Calculated properties

Calculations on ZrSe (P4/nmm) with DFT (LDA) yield a V/N of 19 Å³ per atom.

Calculations on Ba<sub>2</sub>MgV<sub>2</sub>O<sub>8</sub> (R-3m, rhombohedral) with r2SCAN+D3(BJ) yield an effective mass of electrons of 1.95 m_e.

With PBEsol+D3(BJ), we obtain for ICl (Cmcm) (remark: doubtful: it relaxed to a cell whose proportions differ from the given one's by over 8%) a lowest Γ-point phonon frequency excluding acoustic modes (imaginary reported as negative) of 58.06 cm⁻¹.

Calculations on InGa2P2As (I-4m2) with DFT-PBEsol yield a calculated smallest direct gap of 0.697 eV.